{"formula": "tetragonal Sc₂AlN₃", "sg": "I4/mmm, No. 139", "case": "+3% uniaxial strain parallel to [110]", "xc": "optB86b-vdW", "energy relative to the unstrained cell [meV/atom]": 8.882, "uniaxial stress, positive in tension [GPa]": 8.744}
{"formula": "rhombohedral MnZnTe₂", "sg": "R3̄m, No. 166", "case": "+0.8% uniaxial strain parallel to [0001]", "xc": "CHGNet 0.3.0 (machine-learned potential)", "energy relative to the unstrained cell [meV/atom]": 0.129, "uniaxial stress, positive in tension [GPa]": 0.220}
{"formula": "rhombohedral HgZnSTe", "sg": "R3m, No. 160", "case": "at a pressure of 8 GPa", "xc": "Stillinger-Weber (force field)", "lowest optical phonon at the zone centre (negative if imaginary) [cm⁻¹]": 60.19}
{"formula": "monoclinic ZrWO₅", "sg": "Pm, No. 6", "case": "-1.5% isotropic strain within the (100) plane", "xc": "PET-MAD-S 1.6 (machine-learned potential)", "volume [Å³/atom]": 13.3}
{"formula": "cubic CoNi₃Si₈", "sg": "Pm3̄m, No. 221", "case": "sheared by +6.75% between the [001] and [110] axes", "xc": "GFN1-xTB (tight binding)", "energy relative to the unstrained cell [meV/atom]": 7.351, "shear stress [GPa]": 2.428}
{"formula": "trigonal Se", "sg": "P3₁21, No. 152", "case": "-1% uniaxial strain parallel to [0001]", "xc": "PBE+D3(BJ)", "mean transverse strain [%]": 0.611}
{"formula": "ScMn8Al4", "sg": "C2", "xc": "GGA-PBE", "net magnetic moment [μB/atom]": 0.00}
{"formula": "ScGaN2", "sg": "R-3m", "case": "-1.5% uniaxial strain along [0001]", "xc": "GGA-PBE", "mean transverse strain [%]": 0.273}
{"formula": "tetragonal W₃MoO₁₂", "sg": "I4mm, No. 107", "case": "biaxially strained by -3% in the (001) plane, cell otherwise fixed", "xc": "GGA-PBEsol", "energy relative to the unstrained cell [meV/atom]": 43.64, "mean in-plane stress, positive in tension [GPa]": -16.86}
{"formula": "tetragonal NaLaTi₂O₆", "sg": "P4/mmm, No. 123", "xc": "MACE-MPA-0 (machine-learned potential)", "shear modulus (Hill average) [GPa]": 95.52, "Young's modulus (Hill average) [GPa]": 245.3, "elastic constant C11 [GPa]": 330.8, "elastic constant C12 [GPa]": 100.6, "elastic constant C13 [GPa]": 130.3, "elastic constant C33 [GPa]": 319.3}
{"formula": "rhombohedral Li₃In₂", "sg": "R3̄m, No. 166", "xc": "GGA-PBEsol", "density of states within about 0.2 eV of the Fermi level [states/eV per atom]": 0.218}
{"formula": "monoclinic LiCu₃Al₄O₈", "sg": "C2, No. 5", "case": "-1.5% isotropic strain within the (010) plane", "xc": "GGA-PBEsol", "energy relative to the unstrained cell [meV/atom]": 3.350, "mean in-plane stress, positive in tension [GPa]": -2.961}